{"compound": "La2Pd5Zn", "space_group": "#107", "method": "r2SCAN meta-GGA", "reflectance (λ = 450 nm) [%]": 41, "reflectance (λ = 550 nm) [%]": 46, "reflectance (λ = 633 nm) [%]": 50, "reflectance (λ = 650 nm) [%]": 51}
{"compound": "Ir2Al5", "space_group": "#66", "method": "r2SCAN meta-GGA", "interband contribution to ε_2 at 0.5 eV": 28, "interband contribution to ε_2 at 0.75 eV": 24, "interband contribution to ε_2 at 1 eV": 22, "interband contribution to ε_2 at 1.25 eV": 19, "interband contribution to ε_2 at 1.5 eV": 16, "interband contribution to ε_2 at 2 eV": 17}
{"compound": "RbCdAsO4", "space_group": "#11", "method": "r2SCAN meta-GGA", "closest As–O contact distance [angstrom]": 1.68, "closest Cd–O contact distance [angstrom]": 2.30, "closest Rb–O contact distance [angstrom]": 2.74}
{"compound": "Th2TiN4", "space_group": "#64", "method": "r2SCAN shifted to the HSE06 gap", "long-wavelength index of refraction": 3.15, "high-frequency dielectric constant": 9.93, "index of refraction at 589 nm": 3.35, "long-wavelength birefringence": 0.238, "birefringence (λ = 589 nm)": 0.097, "lowest photon energy with direct absorption coefficient α_dir ≥ 1 μm⁻¹ [eV]": 1.20}